DFT results

At the SOGGA level, Pb substituting for Fe in FeSn2 (Fmmm) (1 in 12) (remark: doubtful: it includes the strain energy of another functional's geometry) shows a substitution energy E_sub of 3.01 eV.
According to HSEsol, the (100) face of Sc4SiSe3 (I4/mmm) (13.5 Å thick film) has an electron work function of 3.20 eV.
At the PET-OMat-S+D3(BJ) (machine-learned potential) level, neutral Sb_Al (next to 4 As) in Al5As4Sb (Imm2) (30-atom cell, μi = μi(pure element)) shows a formation enthalpy of 2.27 eV.
According to DFT (PBEsol), the (10-10) surface of Ta4W5 (P-3m1) (3.9 Å film) has an electron work function of 4.31 eV.
According to DFT (r2SCAN), RbTl2TaSe4 (I-42m) has a strong-absorption edge at α = 10 × 10⁴ cm⁻¹ of 2.944 eV, a reflectivity R(λ = 589 nm) of 22.97 %, a real refractive index (589 nm) of 2.841, an optical constant k at λ = 589 nm of 0.000, a real refractive index (193 nm) of 1.504 and an optical constant k at λ = 193 nm of 1.788.
At the hybrid DFT (HSE06) level, neutral V_N (site 4 of 5) in Ta3W5C3N5 (Pm) (32-atom cell, μi = μi(pure element)) (remark: doubtful: it includes the strain energy of another functional's geometry) shows a formation enthalpy of 0.43 eV.
According to TPSS, K2SBr5Cl (I4mm) has an electron band mass of 0.42 m0.
At the DFT (r2SCAN) level, the (100) surface of CdHg2ZnS4 (I-42m) (5.7 Å film) shows a surface formation energy of 0.74 J m-2.
According to r2SCAN+SOC, Au_Rh (site 1 of 3) in Zr3MoRh2 (P-3m1) (1 in every 12 substituted) has a substitution energy E_sub of 0.81 eV.
According to hybrid DFT (HSE06), the (11-20) surface of MgZrO3 (R-3) (10.7 Å film) has a surface formation energy of 1.57 J m-2.
According to hybrid DFT (HSE06), La2Rh3CuGa4 (P-4m2) has an electronic DOS in a window of about ±0.4 eV centered on the Fermi energy of 0.591 states/eV per atom.
According to DFT (LDA), KAg3ZrSe2S2 (Cmm2) has an electron band mass of 0.26 m0.
According to SG4, the (100) face of Ni6SiS2 (I4mm) (5.2 Å thick film) (remark: doubtful: it includes the strain energy of another functional's geometry) has a surface formation energy of 1.65 J m-2.
According to r2SCAN+D3(BJ)-ATM, the (001) face of MgHf4N5 (I4/m) (8.9 Å thick film) (remark: doubtful: it includes the strain energy of another functional's geometry) has a surface formation energy of 1.82 J m-2.
According to DFT (LDA), the (010) face of RbK2Cl3 (Immm) (12.7 Å thick film) (remark: doubtful: it includes the strain energy of another functional's geometry) has a surface formation energy of 0.18 J m-2.
According to DFT (LDA), a nanosheet of YHBrI (remark: doubtful) has an ionization energy of 6.31 eV.
According to DFT (PBEsol), Mn substituting for Ti (next to 4 Bi and 8 Ti) in Ti7Bi (I4/mmm) (1 in 28) (remark: doubtful: it relaxed to a cell whose proportions differ from the given one's by over 8%) has an electronic DOS in a window of about ±0.4 eV centered on the Fermi energy of 1.306 states/eV per atom, a spin polarisation of the electronic states near the Fermi level of -3.15 %, a total spin moment ms of the cell of 6.028 μB and a highest spin magnetic moment among all atomic sites of 3.459 μB.
At the v2-sregTM level, high-pressure clinoenstatite (MgSiO3) (C2/c) shows a calculated widest band gap in the vicinity of the Fermi level of 4.980 eV and a calculated gap between the highest occupied and lowest unoccupied levels of 4.980 eV. Experimentally, MgSiO3 (enstatite, Pbca) has a band gap of 8.8 eV (300 K, normal-incidence specular reflectance).
According to DFT (r2SCAN), the (101) surface of WGe2 (I4/mmm) (12.3 Å film) has an electron work function of 4.93 eV.
According to HISS, the (010) face of Ca2AuGa (Amm2) (8.2 Å thick film) has an electron work function of 3.10 eV.
According to WC, Cs6Pt3CP5 (P1) (middle pair) has a calculated widest band gap in the vicinity of the Fermi level of 0.670 eV and a calculated gap between the highest occupied and lowest unoccupied levels of 0.670 eV.
At the DFT (r2SCAN) level, ScHf2Zn3 (P4/mmm) shows a calculated E_gap of 0.00 eV.
At the hybrid DFT (HSE06) level, the (100) face of HfCoGe (Pnma) (12.8 Å thick film) (remark: doubtful: it includes the strain energy of another functional's geometry) shows a surface formation energy of 2.26 J m-2.
According to HLE16, Na3BiO4 (I4/mmm) has a median of the energy distribution of optical transitions of 4.307 eV.